Simulation summary

r2SCAN+rVV10 run on monolayer tungsten ditelluride stacked on monolayer WSTe finished: interlayer binding energy = 17.76 meV/Å^2, interlayer spacing = 3.94 Å, interfacial dipole = 0.046 eV
r2SCAN+rVV10 run on monolayer zirconium nitride iodide stacked on monolayer MgAl2Se4 finished: interlayer binding energy = 13.03 meV/Å^2, interlayer spacing = 3.677 Å, interfacial dipole = 0.024 eV
r2SCAN+rVV10 run on monolayer MoSSe stacked on monolayer molybdenum disulfide finished: interlayer binding energy = 17.75 meV/Å^2, interlayer spacing = 3.489 Å, interfacial dipole = -0.063 eV
r2SCAN+rVV10 run on monolayer Mo0.5W0.5Te2 stacked on monolayer PtTeS (remark: unreliable, as it has next to no gap) finished: interlayer binding energy = 18.09 meV/Å^2, interlayer spacing = 3.45 Å, interfacial dipole = -0.622 eV
r2SCAN+rVV10 run on MoSTe on MoSSe finished: interlayer binding energy = 17.85 meV/Å^2, interlayer spacing = 3.707 Å, interfacial dipole = -0.089 eV
r2SCAN+rVV10 run on monolayer palladium disulfide stacked on monolayer molybdenum diselenide finished: interlayer binding energy = 16.58 meV/Å^2, interlayer spacing = 3.285 Å, interfacial dipole = -0.029 eV
r2SCAN+rVV10 run on monolayer WSi2N4 stacked on monolayer gallium selenide finished: interlayer binding energy = 16.10 meV/Å^2, interlayer spacing = 3.427 Å, interfacial dipole = -0.109 eV
r2SCAN+rVV10 run on Mo0.75W0.25Te2 on PtSTe finished: interlayer binding energy = 15.80 meV/Å^2, interlayer spacing = 3.901 Å, interfacial dipole = -0.053 eV